At the PBEsol level, Fe substituting for Ga in wurtzite GaAs (P63mc) (25% Fe) (remark: doubtful) shows a total magnetization of the cell of 3.021 Bohr magnetons.
At the PBE level, a neutral F interstitial in Ga2ScN3 (P63mc) (48-atom cell) (remark: doubtful: the moment doesn't fit the electron count, so bands are partly filled on this k-mesh) shows a total magnetization of the cell of 0.536 Bohr magnetons and a largest atomic spin magnetic moment of 0.049 Bohr magnetons.
At the LDA level, a substitutional Si impurity at the As site (next to 4 Al) in GaAl2PAs2 (P3m1) (1 in 8) (remark: doubtful) shows a total magnetization of the cell of 0.012 Bohr magnetons and a largest atomic spin magnetic moment of 0.004 Bohr magnetons.
According to LDA, a neutral Li interstitial defect in CuAlTi2O6 (R3) (40-atom cell) has a total magnetization of the cell of 0.946 Bohr magnetons and a largest atomic spin magnetic moment of 0.187 Bohr magnetons.
At the LDA level, a neutral As vacancy (site 6 of 7) in Ga4Al3As7 (R3m) (56-atom cell) (remark: doubtful: the moment doesn't fit the electron count, so bands are partly filled on this k-mesh) shows a total magnetization of the cell of 0.571 Bohr magnetons and a largest atomic spin magnetic moment of 0.119 Bohr magnetons.
According to r²SCAN+D4, a neutral P vacancy in Ca4PBiO (I4mm) (35-atom cell) has a total magnetization of the cell of 0.965 Bohr magnetons and a largest atomic spin magnetic moment of 0.100 Bohr magnetons.
According to PBEsol, P substituting for O (4-fold site) in HfTiZr2O8 (Fmm2) (1 in 16) (remark: doubtful: it relaxed to a cell whose proportions differ from the given one's by over 8%) has a total magnetization of the cell of 1 Bohr magnetons and a largest atomic spin magnetic moment of 0.319 Bohr magnetons.
According to r2SCAN, a neutral Cs vacancy in cesium monoxide (R-3m) (36-atom cell) has a total magnetization of the cell of 1 Bohr magnetons and a largest atomic spin magnetic moment of 0.199 Bohr magnetons.
According to PBE, a substitutional Bi impurity at the Pb site in PZT 50/50 (I4mm) (12.5% Bi) (remark: doubtful: the moment doesn't fit the electron count, so bands are partly filled on this k-mesh) has a total magnetization of the cell of 0.703 Bohr magnetons and a largest atomic spin magnetic moment of 0.261 Bohr magnetons.
At the PBEsol level, a neutral Ge vacancy (site 2 of 3) in Ge3Si3N8 (Pm) (28-atom cell) shows a total magnetization of the cell of 4 Bohr magnetons and a largest atomic spin magnetic moment of 0.639 Bohr magnetons.
According to LDA, O substituting for F in Na3PaF8 (I4/mmm) (12.5% O) has a total magnetization of the cell of 1 Bohr magnetons and a largest atomic spin magnetic moment of 0.657 Bohr magnetons.
According to LDA, Zn substituting for In (site 2 of 2) in bixbyite In2O3 (Ia-3) (1 in 16) has a total magnetization of the cell of 1 Bohr magnetons and a largest atomic spin magnetic moment of 0.107 Bohr magnetons.
At the PBE level, a neutral Hf vacancy in HfZrO4 (P-4m2) (24-atom cell) shows a total magnetization of the cell of 4.001 Bohr magnetons and a largest atomic spin magnetic moment of 0.577 Bohr magnetons.
According to rev-vdW-DF2, a substitutional Fe impurity at the Mo site (next to 6 Te) in Mo2SSeTe2 (P3m1) (1 in 8) has a total magnetization of the cell of 2.003 Bohr magnetons and a largest atomic spin magnetic moment of 1.797 Bohr magnetons.
According to PBEsol, a neutral Sb-on-Te antisite (site 3 of 6) in a sheet of BiSb3Te6 (20-atom cell) (remark: doubtful) has a total magnetization of the cell of 0.162 Bohr magnetons and a largest atomic spin magnetic moment of 0.015 Bohr magnetons.
According to PBE, a substitutional S impurity at the F site (next to 1 Ba, 2 F and 2 Sr) in BaSrF2I2 (P21/m) (1 in 8) has a total magnetization of the cell of 1 Bohr magnetons and a largest atomic spin magnetic moment of 0.346 Bohr magnetons.
At the HSE06 level, a substitutional Br impurity at the Se site (site 1 of 4) in a sheet of Sb3GaSe4Te2 (1 in 8) (remark: doubtful) shows a total magnetization of the cell of 0.000 Bohr magnetons and a largest atomic spin magnetic moment of 0.052 Bohr magnetons.
At the PBE level, Al substituting for Mg in Mg3ZnTe4 (P-43m) (1 in 12) (remark: doubtful) shows a total magnetization of the cell of 0.226 Bohr magnetons and a largest atomic spin magnetic moment of 0.029 Bohr magnetons.
At the LDA level, a neutral Al vacancy in Ga3AlP3As (P3m1) (32-atom cell) (remark: doubtful: the moment doesn't fit the electron count, so bands are partly filled on this k-mesh) shows a total magnetization of the cell of 0.658 Bohr magnetons and a largest atomic spin magnetic moment of 0.226 Bohr magnetons.
According to r2SCAN, In2Ga9GeAs12 (P3m1) (middle pair) (remark: doubtful) has a total magnetization of the cell of 0.213 Bohr magnetons and a largest atomic spin magnetic moment of 0.019 Bohr magnetons.
According to PBE, Li substituting for Mg (site 2 of 2) in Mg4ZrN4 (P-43m) (1 in 16) (remark: doubtful: the moment doesn't fit the electron count, so bands are partly filled on this k-mesh) has a total magnetization of the cell of 0.555 Bohr magnetons and a largest atomic spin magnetic moment of 0.041 Bohr magnetons.
According to PBEsol, a substitutional N impurity at the O site (site 2 of 3) in HfTi3O8 (Cmmm) (6.25% N) has a total magnetization of the cell of 1 Bohr magnetons.
According to r2SCAN, a neutral O vacancy (next to 1 Hf, 1 Ti and 1 V) in HfTi2VO8 (Cmmm) (24-atom cell) has a total magnetization of the cell of 4.001 Bohr magnetons and a largest atomic spin magnetic moment of 1.633 Bohr magnetons.
According to PBEsol, a neutral Ta interstitial in half-Heusler TaRuSb (24-atom cell) (remark: doubtful: the moment doesn't fit the electron count, so bands are partly filled on this k-mesh) has a total magnetization of the cell of 1.221 Bohr magnetons and a largest atomic spin magnetic moment of 0.439 Bohr magnetons.